| formula | space group | functional | enthalpy of formation [eV per atom] |
|---|---|---|---|
| Sc4PdGe3 | Pmm2 | DFT-r2SCAN | -0.87 |
| Y2Te4SO14 | P-1, triclinic | DFT-r2SCAN | -1.92 |
| calcium scandium germanate garnet | - | DFT-r2SCAN | -2.93 |
| Sc7Ni3 | P63mc | DFT-r2SCAN | -0.26 |
| PdTi3Te6 | R-3, rhombohedral | DFT-r2SCAN | -0.75 |
| Ca2Rh2In | C2/c, monoclinic | DFT-r2SCAN | -0.56 |
| Cu3InCr8S16 | R3m | DFT-r2SCAN | -0.93 |
| YCo2As2 | P4/nmm | DFT-r2SCAN | -0.69 |